DFT results

We ran DFT-PBEsol on MgRh₅Zn₄ (space group #123) and found that its volume is 13.4 Å³ per atom.
When Pd substituting for Cu in stannite Cu2CdSnSe4 (space group I-42m) (10% Pd) is calculated with DFT (r2SCAN), the lattice constant a is 5.858 Å, the lattice constant c is 11.52 Å, the mean distance from the doped site to its 4 nearest neighbours is 2.503 Å and the change in volume per atom is 0.606 %.
When the (100) surface plane of Cu₂AlBSe₄ (space group #82) (5.4 Å thick film) is calculated with HISS+SOC (remark: doubtful: the cells may differ in a second way, such as a distortion that only some of them made, so their differences needn't come from the stated change), the theoretical band gap is 2.17 eV.
We ran DFT (r2SCAN) on La₂FeSnO₆ (space group #148) (remark: not the ground state) and found that its theoretical band gap is 0.86 eV.
We ran hybrid DFT (HSE06) on Ag₂HgSnS₃Te (space group #8) (remark: doubtful) and found that its hole mass (harmonic mean over directions) is 0.291 m_e.
We ran DFT-PBEsol on the (110) surface plane of double perovskite Ba₂HoTaO₆ (5.9 Å thick film) and found that its electron affinity is 3.82 eV.
We ran vdW-DF3-opt1 on the (100) surface plane of CoPS (space group #14) (10.7 Å thick film) and found that its ionization energy is 5.35 eV.
When the (001) surface plane of CaMgIn (space group #62) (8.7 Å thick film) is calculated with r2SCAN+SOC, the surface energy is 0.83 J/m².